crystal  space group  system  method  remark  result
AlN  P63mc  wurtzite structure, in shear on (10-10) along [0001], other stresses relaxed  PBEsol  not checked against measurements; in r2SCAN an instability sets in before the peak  engineering shear strain γ at the ideal shear strength 29.3 %
gaseous VOF2  -  name: difluorooxovanadium  ωB97X-D3(BJ)  -  V–O separation 1.552 Å; distance between the central V atom and a coordinating F atom 1.756 Å; θ(F–V–F) 124 degrees; F–V–O angle 118 degrees